Computed values

P on the Si site at the (110) twin boundary in MnP-type NiSi (Si-site substitution, d = 1.9 Å from the GB plane, GB area per solute 0.68 nm²) was studied in r²SCAN (remark: not checked against measurements), where its energy of the segregated solute minus that of the solute on a substitutional site in bulk NiSi equals -0.04 eV.